Simulation summary

PW91 run on intermetallic Fe2Pt4CuNi in P4/mmm, no. 123, SL with (m, n) = (1, 1) (remark: not the ground state; doubtful: it includes the strain energy of another functional's geometry) finished: ΔHf = -0.22 eV atom⁻¹
PET-OMat-S (machine-learned potential) run on HfTiSi2 (hafnium titanium silicide) in P2_1/m, no. 11 finished: ΔHf = -0.78 eV atom⁻¹
r2SCAN run on In2Al4As4BiP in P3m1, 2 + 2 superlattice finished: ΔHf = -0.41 eV atom⁻¹
PBEsol run on AlIn2PSb2 in I-4m2, no. 119 finished: ΔHf = -0.11 eV atom⁻¹
PBEsol run on Al2CGa2O2Si in P3m1, no. 156, SL with (m, n) = (2, 2) finished: ΔHf = -0.62 eV atom⁻¹
RPBE run on intermetallic WNbMo2 in Fm-3m, no. 225 (remark: doubtful: it includes the strain energy of another functional's geometry) finished: ΔHf = -0.11 eV atom⁻¹
rSCAN run on Pt2NiPdSi4 in Pm, 1 + 1 superlattice (remark: doubtful: it includes the strain energy of another functional's geometry) finished: ΔHf = -0.56 eV atom⁻¹
r2SCAN run on CdHgSSe in P222_1, no. 17, SL with (m, n) = (1, 1) (remark: doubtful: it includes the strain energy of another functional's geometry) finished: ΔHf = -0.48 eV atom⁻¹
PBEsol run on Cd2Hg2S3Se3Zn2 in Pc, no. 7, SL with (m, n) = (2, 2) finished: ΔHf = -0.47 eV atom⁻¹
r2SCAN+D4 run on InTe, sheet finished: ΔHf = -0.41 eV atom⁻¹
MACE-MPA-0 (machine-learned potential) run on InLiO (indium lithium oxide) in P4/mmm, no. 123 finished: ΔHf = -1.23 eV atom⁻¹
MACE-MPA-0 (machine-learned potential) run on LiAlPI in P63mc finished: ΔHf = -0.22 eV atom⁻¹
PET-MAD-S 1.6 (machine-learned potential) run on A15 Mo3Pt in Pm-3n finished: ΔHf = -0.11 eV atom⁻¹
PBE run on AsPTa in Pmmn, no. 59, SL with (m, n) = (2, 2) finished: ΔHf = -0.35 eV atom⁻¹
RPBE run on Ge2Si2Ti2VZr in Pmm2, no. 25, SL with (m, n) = (1, 1) finished: ΔHf = -0.38 eV atom⁻¹
r2SCAN run on intermetallic TaW3 in R-3m, no. 166 finished: ΔHf = -0.08 eV atom⁻¹